Simulation summary

Bi2PY3 (P-3m1, no. 164), (10-10)-oriented surface, 3.6 Å slab / PBEsol (remark: doubtful) / vacuum work function 3.98 eV
Mg2HgS3 (Fdd2), Cd substituting for Hg, 12.5% Cd / r2SCAN / computed maximum bandgap in the neighbourhood of the Fermi energy 2.260 eV / computed energy gap between occupied and unoccupied states 2.260 eV
ZnTe (zinc telluride) (R-3m, no. 166), 2D slab, number of layers: 1 / mTASK / electron band mass 0.12 m₀
Sr-Ni-Ga compound SrNiGa3 (I4mm, no. 107), (1 0 0)-oriented surface, 6.4 Å slab / HSE06 / vacuum work function 3.60 eV
Ta-Mo compound TaMo (I4/mmm, no. 139), (1 1 0)-oriented surface, 8.0 Å slab / r²SCAN+SOC / DOS near EF (about ±0.2 eV) 0.978 states/eV per atom
Cr-Co-Ni compound Cr2Co3Ni3 (Pmmm, no. 47) / r2SCAN / DOS near EF (about ±0.4 eV) 1.190 states/eV per atom / near-EF spin polarization 23.85 % / maximum spin magnetic moment on a single atom 2.204 μB
MgLa3Pt2AuIn2 (Amm2) / PET-OMAD-S (machine-learned potential) (remark: without LO-TO splitting) / top zone-centre optical mode 236 cm-1
Al3InN8Si2Zn2 (C2, no. 5) / HSE06 / density ρ 4.718 g/cm³ / average nearest-neighbor distance ⟨dNN⟩ 1.830 Å / length of lattice vector a 6.355 Å / b lattice parameter 8.611 Å / c-axis length 6.364 Å / lattice parameter β (conventional cell) 90.03 degrees
zircon-type O4VY, bromine dopant on an oxygen site, 1 of 24 replaced / PBEsol / total magnetization of the cell 1 μB
NaGaCl4 (sodium gallium chloride) (P212121, no. 19), cadmium dopant on a sodium site, 1 of 4 replaced / PBEsol / substitution energy 3.29 eV
HLiO7SrTa2 (Ama2, no. 40) / r2SCAN / enthalpy of formation -2.87 eV/atom
Sc6In2O (scandium indium oxide) (Fm-3m, no. 225), lead dopant on an indium site, 1 of 8 replaced / r2SCAN / DOS near EF (about ±0.4 eV) 1.050 states/eV per atom
Pt-Zn compound Pt3Zn2 (R-3m, no. 166), (10-11)-oriented surface, 7.3 Å slab / SevenNet-l3i5 (machine-learned potential) / surface formation energy 1.49 J m⁻²
Ni-In-Bi compound Ni2In2Bi (P3m1, no. 156) / PBEsol / DOS near EF (about ±0.4 eV) 0.507 states/eV per atom
Ba3Cu2O5S2Sc2 (I4/mmm, no. 139), neutral antisite scandium on the copper sublattice, simulation box of 28 atoms / PBEsol (remark: doubtful) / total magnetization of the cell 0.150 μB / maximum spin magnetic moment on a single atom 0.040 μB
Ta-Sn compound Ta3Sn (Pm-3n, no. 223), iridium dopant on a tin site, 1 of 8 replaced / r2SCAN / length of lattice vector a 5.274 Å / mean dopant–neighbour distance over the 12 closest atoms 2.900 Å / change in cell volume per atom -1.075 %